{"compound": "wurtzite GaN", "space_group": "P63mc", "system": "Si on Ga's site next to Zn on Ga's site, charge 0, atom: N with 1 Si at 1.74 Å, 2 Ga at 1.96 to 1.97 Å and 1 Zn at 2.10 Å, 1.7 Å from the defect", "method": "HSE06 ΔSCF on r2SCAN geometries", "remark": "such values missed their lab check", "core-level N 1s binding-energy shift (relative to the perfect crystal) [eV]": 0.04}
{"compound": "Al0.25Ga0.75N capped with Si3N4 on its polar surfaces", "system": "N atom (bonded to 2 Si at 1.66 to 1.71 Å with an angle of 151°; 2.8 Å from the defect's centre; 1.4 Å into the amorphous Si3N4 from the interface at the N face (000-1) of Al0.25Ga0.75N) at an N dangling bond (backed by two Ga and one Al) (charge -1; 0.7 Å into the Al0.25Ga0.75N from the interface at the N face (000-1) of Al0.25Ga0.75N) in a stack", "method": "r2SCAN ΔSCF on HSE06 geometries", "remark": "atoms' shifts narrowly missed their lab check; one small model of the interface; the defect has rebonded away from its first site", "core-level N 1s binding-energy shift (relative to the same atom without the defect) [eV]": -0.71}
{"compound": "Si3N4 on the polar faces of GaN", "system": "N atom (bonded to 3 Si at 1.68 to 1.81 Å; 2.8 Å from the defect's centre; 5.1 Å into the amorphous Si3N4 from the interface at the Ga face (0001) of GaN) at an N dangling bond (backed by two Si) (charge -1; 3.2 Å into the amorphous Si3N4 from the interface at the Ga face (0001) of GaN) in a stack", "method": "HSE06 ΔSCF", "remark": "atoms' shifts narrowly missed their lab check; one small model of the interface; the defect has rebonded away from its first site; includes this model's interface dipole", "core-level N 1s binding-energy shift (relative to the mean line inside the GaN without the defect) [eV]": -0.18}
{"compound": "clean m-HfO2(001)", "system": "N atom (bonded to N, and to Hf of the surface) of intact adsorbed N2, adsorption density 0.95 nm⁻²", "method": "HSE06 ΔSCF on r2SCAN+rVV10 geometries", "remark": "not checked against measurements; the surface is metastable, as it has a lower form; less sure, as electrons probably drifted into a level that the hole pulls down", "core-level N 1s binding-energy shift (relative to N bonded to N in gaseous N2) [eV]": -1.03}
{"compound": "ZB GaAs", "system": "(N_{As} + S_{As}) complex, charge +1, atom: N with 4 Ga at 2.03 to 2.10 Å, part of the defect", "method": "r2SCAN ΔSCF", "remark": "such values missed their lab check; one k-point can split like atoms by about 0.3 eV", "core-level N 1s binding-energy shift (relative to N on As's site at charge 0) [eV]": 0.29, "initial-state part of the N 1s shift (relative to N on As's site at charge 0) [eV]": 0.29, "final-state (screening) part of the N 1s shift (relative to N on As's site at charge 0) [eV]": 0.00}
{"compound": "(2×1)-reconstructed Si(100) surface with each dimer atom capped by one H", "system": "N atom (in a molecule with no bond to the surface; bonded to 2 C and Ta; N-C 1.45 Å, N-Ta 1.98 Å) of intact adsorbed Ta(NMe2)5, adsorption density 0.85 nm⁻²", "method": "PBEsol ΔSCF on r2SCAN+rVV10 geometries", "remark": "not checked against measurements", "core-level N 1s binding-energy shift (relative to N bonded to 2 C and Ta in gaseous Ta(NMe2)5, 1.45, 1.45 and 1.98 Å from its heavy neighbours) [eV]": -0.67}
{"compound": "GaN capped with SiO2 on its polar surfaces", "system": "N atom (bonded to 1 Si at 1.85 Å and 3 Ga at 1.94 to 2.00 Å; bonded to the added Si; 1.4 Å into the GaN from the interface at the Ga face (0001) of GaN) at a Ga dangling bond (backed by three N) with Si in place of the Ga (charge 0; 0.6 Å into the GaN from the interface at the Ga face (0001) of GaN) in a stack", "method": "HSE06 ΔSCF", "remark": "atoms' shifts narrowly missed their lab check; one small model of the interface", "core-level N 1s binding-energy shift (relative to the same atom without the defect) [eV]": 0.10}
{"compound": "stack of HfO2 (monoclinic, (010) orientation) between TiN(001) electrodes with its oxygen content raised by 7.5 atoms/nm²", "system": "N atom (bonded to 1 C at 1.42 Å and 4 Ti at 2.16 to 2.22 Å; bonded to the added C; in the electrode's outer plane) at C on O's site (1.0 Å outside the electrode's outer plane) in a stack", "method": "PBEsol ΔSCF on r2SCAN geometries", "remark": "atoms' shifts narrowly missed their lab check; one small model of the interface; includes a wider rearrangement of the stack; atoms move off their sites", "core-level N 1s binding-energy shift (relative to the same atom without the defect) [eV]": 1.52, "initial-state part of the N 1s shift (relative to the same atom without the defect) [eV]": 1.37, "final-state (screening) part of the N 1s shift (relative to the same atom without the defect) [eV]": 0.15}